Crystal	Symmetry	Case	Functional	Remark	Result
ordered W$_{0.875}$Mo$_{0.125}$	C2/m, No. 12	(001) in-plane biaxial strain of +2.4%	GFN1-xTB (tight binding)	-	E$_{strain}$ 27.15 meV atom⁻¹; mean in-plane stress σ$_{∥}$ (positive = tensile) 9.686 GPa
wurtzite SiC	-	(0001) in-plane biaxial strain of -0.5%	GFN1-xTB (tight binding)	-	E$_{strain}$ 0.875 meV atom⁻¹; mean in-plane stress σ$_{∥}$ (positive = tensile) -2.499 GPa
Al4SbAs3	P-43m	+2.25% biaxial strain in the (001) plane, other dimensions held	PET-MAD-S 1.6 (machine-learned potential)	-	E$_{strain}$ 9.926 meV atom⁻¹; mean in-plane stress σ$_{∥}$ (positive = tensile) 2.831 GPa
Ta$_{3}$Zr$_{2}$NbN$_{3}$	Cm, No. 8	(001) in-plane biaxial strain of +1.5%	PET-OMat-S (machine-learned potential)	-	E$_{strain}$ 7.222 meV atom⁻¹; mean in-plane stress σ$_{∥}$ (positive = tensile) 5.264 GPa
Ba$_{4}$HfO$_{6}$	R$\bar{3}$c, No. 167	+1.5% [0001] uniaxial strain, lateral dimensions fixed	DFT (PBEsol)	doubtful	E$_{strain}$ 2.266 meV atom⁻¹
Bi-IV	Cmce, No. 64	+1% biaxial strain parallel to (001), zero out-of-plane strain	PET-OMat-S (machine-learned potential)	-	E$_{strain}$ 2.693 meV atom⁻¹; mean in-plane stress σ$_{∥}$ (positive = tensile) 0.710 GPa
SnMgO$_{2}$	-	sheet, in-plane ε$_{xx}$ = ε$_{yy}$ = +1%	DFT (r2SCAN)	-	E$_{strain}$ 0.789 meV atom⁻¹; mean in-plane stress (σ$_{xx}$ + σ$_{yy}$)/2 (negative in compression) 1.028 N/m
HfNCl	R-3m	+2.4% biaxial strain in the (0001) plane	rev-vdW-DF2	-	E$_{strain}$ 14.57 meV atom⁻¹; mean in-plane stress σ$_{∥}$ (positive = tensile) 5.630 GPa